DFT results

Ti4O5(101) [I4/m]/NbAs2(001) [C2/m] interface, coincidence cell 2 | r2SCAN+rVV10 | work of separation: 3.64 J/m² | minimum interfacial distance: 2.50 Å | contact potential across the interface: -1.83 eV